Computed values

Ca2MgPAs in Cmc21 | PET-MAD-S 1.6+D3(BJ) (machine-learned potential) | bulk modulus: 51 GPa
Zn3Se2Te in P3m1, Bi substituting for Se (site 1 of 4), 1 in 16 | DD-PBE0 | computed gap between filled and empty levels: 0.000 eV
Ru5Co3 in P3m1, (11-20) surface, 6.6 Å film | PET-OMat-S (machine-learned potential) | surface energy: 2.85 J/m²
MgCdTe2 in Pmn21, (110) surface, 11.9 Å film | DFT-HSE06 | ionization potential: 6.07 eV
HfZr4Se10 in C2/m, neutral Se interstitial, 30-atom cell | r2SCAN+D3(BJ) | computed widest gap near the Fermi level: 0.770 eV | computed gap between filled and empty levels: 0.770 eV
K2CdAsH in P21/m | DFT-r2SCAN | lattice constant a: 7.322 Å | lattice constant b: 4.544 Å | lattice constant c: 8.055 Å
Sr2Pt4NiGa3 in P-4m2, neutral Ga vacancy (5-fold site), 30-atom cell, from the pure elements | N12 (remark: doubtful: it includes the strain energy of another functional's geometry) | formation energy: 1.77 eV
famatinite Cu3SbS4, Hf_Sb center, substituted fraction x = 1/4 | DFT-PBEsol | density of states within about 0.4 eV of the Fermi level: 0.386 states/eV per atom
ordered In0.875Al0.125 in Fm-3m, neutral v_Al center, supercell size: 32 atoms, chemical potential limit: Al-rich | r2SCAN+SOC (remark: doubtful) | formation energy: -0.65 eV
ordered Cd0.75Hg0.25Se in Amm2 | DFT-r2SCAN | volume: 29.1 Å³ per atom
V2Fe4Ni3Pt3 in I4/mmm | optPBE-vdW (remark: doubtful: it includes the strain energy of another functional's geometry) | formation energy: -0.21 eV per atom
(110)-oriented intermetallic TaRu3Al2 surface in P4/mmm, 4.3 Å thick film | DFT-HSE06 (remark: doubtful: it includes the strain energy of another functional's geometry) | surface energy: 2.84 J/m²
barium gallium tantalum oxide BaGaTaO5 in C2/c, (110)-oriented surface, 10.7 Å thick film | DFT-PBEsol | computed band gap: 3.56 eV
(11-20)-oriented Hg2Zn2S3Te surface in P3m1, 4.0 Å thick film | HISS | electron affinity: 3.27 eV
Ti2Cr2C3 in R-3m, (10-11) surface, 5.1 Å film | DFT-r2SCAN | density of states within about 0.2 eV of the Fermi level: 0.562 states/eV per atom | spin polarisation near the Fermi level: -17.42 % | largest spin moment on one atom: 1.715 μB
europium nickel germanide EuNiGe3 in I4mm, (100)-oriented surface, 6.4 Å thick film | DFT-PBEsol | mean distance to the nearest neighbour: 2.481 Å | distance between the film's outermost nuclei: 4.474 Å | shortest distance between two atoms: 2.265 Å
Na3Mn2SbO6 in C2/m, Zn_Mn center, substituted fraction x = 1/6 | DFT-HSE06 | computed widest gap near the Fermi level: 2.675 eV | computed gap between filled and empty levels: 2.675 eV | net spin moment of the cell: 5 μB | largest spin moment on one atom: 4.440 μB
indium gallium phosphide In2GaP3 in Pmm2, neutral In_P center (site 1 of 4), simulation box of 24 atoms | DFT-HSE06 (remark: doubtful: the moment doesn't fit the electron count, so bands are partly filled on this k-mesh) | computed widest gap near the Fermi level: 0.221 eV | computed gap between filled and empty levels: 0.000 eV | net spin moment of the cell: 1.5 μB | largest spin moment on one atom: 0.237 μB
Ga3AlN2As2 in Cm, neutral As-on-Ga antisite (site 2 of 3), 32-atom cell, from the pure elements | DFT-r2SCAN | formation energy: 2.09 eV
intermetallic Ti2TaNb3Mn6 in I4mm | GAM (remark: doubtful) | largest spin moment on one atom: 0.648 μB
CrOCl in Pmmn, sheet, 2 layers | rev-vdW-DF2 | electron affinity: 5.17 eV
intermetallic W7Cr6 in R-3m | DFT-r2SCAN | lattice constant a: 4.831 Å | lattice constant c: 26.88 Å | density: 14.66 g/cm³ | mean distance to the nearest neighbour: 2.527 Å | shortest distance between two atoms: 2.370 Å
MoPt2Si2Ge, (010)-oriented film, ≈9-Å-thick layer with the outermost Si substituted by V, indices in the ordered crystal's lattice basis | DFT-r2SCAN | density of states within about 0.2 eV of the Fermi level: 0.615 states/eV per atom
intermetallic CsLiTlBi in R3m, neutral v_Li center, relative to the pure elements, supercell of 32 atoms | SG4 (remark: doubtful: it includes the strain energy of another functional's geometry) | formation energy: 1.11 eV
(100)-oriented intermetallic La2Pd2Sn surface in P4/mbm, 11.7 Å thick film | r2SCAN+SOC | surface energy: 1.18 J/m²
intermetallic Ni2AuCu8, (001)-oriented film, ≈11-Å-thick layer with the outermost Cu substituted by Pt, indices in the ordered crystal's lattice basis | DFT-PBEsol | density of states within about 0.2 eV of the Fermi level: 0.647 states/eV per atom
strontium gold antimonide SrAu4Sb in F-43m, neutral Sb_Au center, relative to the pure elements, supercell of 24 atoms | DFT-r2SCAN | formation energy: 0.50 eV
Sc3AsSeS in Imm2 | AM05 | density of states within about 0.4 eV of the Fermi level: 0.471 states/eV per atom
lithium orthotantalate (Li3TaO4) in C2/m, (010)-oriented surface, 4.6 Å thick film | DFT-PBEsol | electron affinity: 4.92 eV
Nb2Mo in I4/mmm, (001) surface, 19.4 Å film | DFT-r2SCAN | mean distance to the nearest neighbour: 2.755 Å | distance between the film's outermost nuclei: 17.80 Å | shortest distance between two atoms: 2.706 Å
ordered Sr0.5Ca0.5O in I41/amd | MACE-MPA-0 (machine-learned potential) | elastic constant C44: 64.02 GPa | Poisson's ratio (Hill average): 0.221 | longitudinal speed of sound in a polycrystal: 6.513 km/s | transverse speed of sound in a polycrystal: 3.900 km/s | elastic Debye temperature: 511.3 K
TaSe2H in R3m, neutral v_Ta center, simulation box of 28 atoms | HLE17 (remark: doubtful) | net spin moment of the cell: 0.021 μB | largest spin moment on one atom: 0.003 μB